First-principles data

| Formula | Space group | Case | Method | Remark | e²qQ/h for ¹⁷O [MHz] | Spin density integrated over the atom's Voronoi cell [electrons] |
|---|---|---|---|---|---|---|
| m-HfO₂ | - | Ni_Hf, charge -2, spin 1, about C1 symmetry, nucleus: O with 3 Hf at 2.08 to 2.20 Å and 1 Ni at 2.30 Å, 2.3 Å from the atom with the most spin | r²SCAN on HSE06 geometries | - | 0.46 | 0.029 |
| low quartz (SiO₂) | - | F_O-P_Si associate, charge +1, spin 1/2, about C1 symmetry, nucleus: O with 2 Si at 1.61 to 1.62 Å, 3.32 Å from the atom with the most spin | r²SCAN on HSE06 geometries | this charge is never the stable one | -5.08 | 0.010 |
| InGaZnO₄ | P2/m | Sn_Ga-V_Zn associate, Ga and Zn ordered in rows, charge 0, spin 1/2, about C1 symmetry, nucleus: O with 3 In at 2.20 to 2.22 Å, with the most spin | r²SCAN on HSE06 geometries | this charge is never the stable one | -10.0 | 0.667 |
| monoclinic ZrO₂ | P2₁/c | Sb_Zr, charge 0, spin 1/2, about C1 symmetry, nucleus: O with 3 Zr at 2.15 to 2.27 Å and 1 Sb at 2.28 Å, 2.28 Å from the atom with the most spin | r²SCAN on HSE06 geometries | this charge is never the stable one | -2.56 | 0.062 |
| θ-Al₂O₃ | - | V_Al-V_O associate, charge +1, spin 1, on the Al site with 4 O at a mean 1.77 Å and the O site with 3 Al at a mean 1.83 Å, about C1 symmetry, nucleus: O with 3 Al at 1.79 to 1.93 Å, 3.07 Å from the atom with the most spin | r²SCAN on HSE06 geometries | - | -6.32 | 0.469 |